| compound | symmetry | system | functional | remark | result |
|---|---|---|---|---|---|
| bare Ge(100) slab with p(2×2) dimer buckling | - | surface Ge atom (bonded to 3 Ge, and to Cl of the adsorbate; 0.5 Å below the adsorbate-free surface's top heavy atom; one of 2 alike) beside reacted Cl2 (split into 2 × Cl (on Ge)), surface coverage 0.78 nm⁻² | r²SCAN on r²SCAN+rVV10 geometries | other products may be lower | Bader effective charge of germanium in the ground state 0.45 e; atoms-in-molecules (AIM) charge on Ge with the core vacancy present and its charge counted 0.20 e; max–min spread in initial-state Ge 3d5/2 chemical shifts among like atoms 0.19 eV |
| zinc-blende Si₀.₅Ge₀.₅ | F4̄3m | complex formed by a silicon vacancy and tin incorporated on the germanium sublattice (V_Si–Sn_Ge), an ordered alloy, charge -2, atom: Ge with 3 Si at 2.40 to 2.44 Å and 1 Sn at 2.93 Å, 2.2 Å from the defect | r2SCAN | leaves out electrons in basins with no nucleus | ground-state partial charge on germanium from Bader analysis -0.28 e; Bader charge difference Δq of Ge (defective minus pristine crystal) 0.07 e |